Computed values

- InAlN2 (space group Cm), Zn substituting for Al (site 2 of 3), 1 in 8: r2SCAN+rVV10 substitutional energy 4.3 eV
- La2PtCuGe4 (space group Amm2): DFT-HSE06 density of states N(E) averaged over approximately EF ± 0.2 eV 0.266 states/eV per atom
- BaBi5 (space group Immm): DFT-r2SCAN density of states N(E) averaged over approximately EF ± 0.2 eV 0.576 states/eV per atom
- PdPtGe (space group P4/nmm), neutral O interstitial, 24-atom cell: DFT-r2SCAN density of states N(E) averaged over approximately EF ± 0.4 eV 0.209 states/eV per atom
- Sc2InAl5N8 (space group Pm), neutral N vacancy (site 4 of 8), 32-atom cell, from the pure elements: DFT-HSE06 (remark: doubtful: it includes the strain energy of another functional's geometry) ΔEf 5.0 eV
- SrCa2Au3 (space group P4/mmm): PET-MAD-S 1.6 (machine-learned potential) volume per atom 25 Å³ per atom
- RuZn3Cd3 (space group C2/m): DFT-r2SCAN average distance d_avg from Zn to the 10 nearest atoms 2.799 Å, average distance d_avg from Cd to the 10 nearest atoms 2.811 Å
- Co6Ga5Al (space group Cmmm): DFT-PBEsol volume per atom 11 Å³ per atom
- GaAl3As4 (space group I-42m), neutral Ga on the Al site (GaAl) (site 2 of 2), 32-site supercell: DFT-PBEsol computed highest occupied to lowest unoccupied eigenvalue gap 1.203 eV
- (100)-oriented CaLa2Ni2 surface (space group Cmmm), 6.2 Å thick layer: HISS electron work function 2.8 eV
- TaRuRhGa (space group I-4m2), (100) surface, 4.1 Å film: AM05 (remark: doubtful: it includes the strain energy of another functional's geometry) surface formation energy 2.6 J m-2
- ZrGeO4 (space group C2/c), Be-on-Ge substitution (BeGe), sublattice concentration 1/4: DFT-r2SCAN net spin magnetic moment per cell 2 μB, maximum local spin moment 0.590 μB
- D022 NbAl3 (space group I4/mmm), (100) surface, 9.6 Å film: vdW-DF-cx density of states N(E) averaged over approximately EF ± 0.2 eV 0.452 states/eV per atom
- GaAl2As3 (space group Cm): DFT-PBEsol computed bandgap energy 1.3 eV
- Ba3LaRu2O9 (space group P63/mmc), neutral interstitial O (O_i), 30-site supercell: DFT-r2SCAN net spin magnetic moment per cell 8 μB, maximum local spin moment 1.532 μB
- Ga3P2As (space group Cc), (010) surface, 17.5 Å film: DFT-HSE06 computed min. direct gap 2.050 eV
- Cu3NiTe4 (space group P-43m), P-on-Te substitution (PTe), sublattice concentration 1/16: DFT-r2SCAN substitutional energy 0.4 eV
- (001)-oriented CaSn2Bi2 surface (space group Cmcm), 9.2 Å thick layer: DFT-PBEsol electron work function 3.8 eV
- PtCu (space group I41/amd): r2SCAN+D3(BJ)-ATM density of states N(E) averaged over approximately EF ± 0.4 eV 0.788 states/eV per atom
- (110)-oriented Y8RuCu2 surface (space group C2/m), 9.6 Å thick layer: WC density of states N(E) averaged over approximately EF ± 0.2 eV 1.215 states/eV per atom
- In5AlSb6 (space group P3m1), S-on-Sb substitution (SSb) (site 4 of 6), sublattice concentration 1/18: N12 (remark: doubtful: it includes the strain energy of another functional's geometry) substitutional energy 0.3 eV
- (10-11)-oriented La6AuAg2 surface (space group P-3m1), 8.5 Å thick layer: DFT (LDA) (remark: doubtful: it includes the strain energy of another functional's geometry) surface formation energy 0.9 J m-2
- SrTe2 (space group Pnma), neutral Te vacancy (8-fold site), 24-atom cell, Sr-rich: DFT-r2SCAN (remark: doubtful: the cells may differ in a second way, such as a distortion that only some of them made, so their differences needn't come from the stated change) ΔEf -1.2 eV
- (111)-oriented Tl2ReCl6 surface (space group Fm-3m), 5.6 Å thick layer: DFT-PBEsol (remark: not the ground state) computed bandgap energy 0.8 eV